Calculated properties

DFT-PBE predicts that an isolated sheet of ReMoS4 (+2.4% equibiaxial in-plane strain) has an average nearest-neighbor distance ⟨d_NN⟩ of 2.396 angstrom, a z_max − z_min of the atomic positions of 3.137 angstrom, a shortest bond length from Mo to its first coordination sphere of 2.407 angstrom and a maximum first-shell bond length around molybdenum of 2.475 angstrom.